Calculated properties

Q: What does r²SCAN with HSE06's shift give for C0.47Si0.46H0.07 glass (2.418 g/cc) (remark: a learned potential made the glass; this method failed a lab check: refractive index)?
A: The RI at 633 nm is 2.692.

Q: What does r²SCAN with HSE06's shift give for Ga0.78Sn0.22O1.61 glass (remark: a learned potential made the glass)?
A: The RI at 633 nm is 1.939.

Task: estimate the r²SCAN with HSE06's shift result for Si0.58H0.42 glass (1.776 g/cc) (remark: a learned potential made the glass; this method failed a lab check: refractive index).
Answer: RI at 633 nm 3.033

Q: What does r²SCAN with HSE06's shift give for amorphous Zn63Sn22In15 oxide (remark: a learned potential made the glass)?
A: The RI at 633 nm is 2.081.

Task: estimate the r²SCAN with HSE06's shift result for SnO2-Ga2O3-ZnO glass (19.8 mol% Ga2O3 and 12 mol% ZnO, balance SnO2) (remark: a learned potential made the glass).
Answer: RI at 633 nm 2.026

Task: estimate the r²SCAN with HSE06's shift result for Si0.61La0.23Al0.16OxNy glass (N/(N+O) = 0.41) (remark: a learned potential made the glass).
Answer: RI at 633 nm 1.900

Task: estimate the r²SCAN with HSE06's shift result for Ga2O3-SnO2-In2O3-ZnO glass (36.6 mol% Ga2O3, 12.7 mol% In2O3 and 10.4 mol% ZnO, balance SnO2) (remark: a learned potential made the glass).
Answer: RI at 633 nm 1.999

Task: estimate the r²SCAN with HSE06's shift result for SnO2-Ga2O3-SiO2-GeO2 glass (11.9 mol% SiO2, 8.1 mol% Ga2O3 and 5.4 mol% GeO2, balance SnO2) (remark: a learned potential made the glass).
Answer: RI at 633 nm 1.981

Q: What does r²SCAN with HSE06's shift give for ZnO-GeO2-SnO2 glass (30 mol% GeO2 and 29 mol% SnO2, balance ZnO) (remark: a learned potential made the glass)?
A: The RI at 633 nm is 1.956.

Q: What does r²SCAN with HSE06's shift give for Si0.48N0.47H0.05 glass (2.860 g/cc) (remark: a learned potential made the glass; this method failed a lab check: refractive index)?
A: The RI at 633 nm is 2.472.

Task: estimate the r²SCAN with HSE06's shift result for In2O3-HfO2-SnO2 glass (37.9 mol% In2O3 and 22.1 mol% SnO2, balance HfO2) (remark: a learned potential made the glass).
Answer: RI at 633 nm 2.070

Task: estimate the r²SCAN with HSE06's shift result for Ga2O3-MgO-In2O3 glass (38.5 mol% Ga2O3 and 15.4 mol% In2O3, balance MgO) (remark: a learned potential made the glass).
Answer: RI at 633 nm 1.884

Task: estimate the r²SCAN with HSE06's shift result for ZnO-Ga2O3-GeO2 glass (22 mol% Ga2O3 and 11 mol% GeO2, balance ZnO) (remark: a learned potential made the glass).
Answer: RI at 633 nm 1.931

Task: estimate the r²SCAN with HSE06's shift result for amorphous Si88H12 at 2.144 g/cm³ (remark: a learned potential made the glass; this method failed a lab check: refractive index).
Answer: RI at 633 nm 4.060

Q: What does r²SCAN with HSE06's shift give for ZnO-SiO2-SnO2-Ga2O3 glass (31.2 mol% SiO2, 23.7 mol% SnO2 and 7.5 mol% Ga2O3, balance ZnO) (remark: a learned potential made the glass)?
A: The RI at 633 nm is 1.817.

Q: What does r²SCAN with HSE06's shift give for amorphous Zn56Sn30In7Si7 oxide (remark: a learned potential made the glass)?
A: The RI at 633 nm is 2.032.